Computed values

At the r2SCAN+U level, Co2PaReO8 in Cmmm shows a largest spin magnetic moment in an atom-centered sphere of 2.59 μB.
According to DFT (r2SCAN), Mn2SiB2 in Cmmm has a largest spin magnetic moment in an atom-centered sphere of 2.34 μB.